PW91 predicts that anatase titanium(IV) oxide (at 4.5 GPa) (remark: doubtful: it includes the strain energy of another functional's geometry) has an enthalpy with the Fd-3m phase taken as zero of -386.0 meV per atom.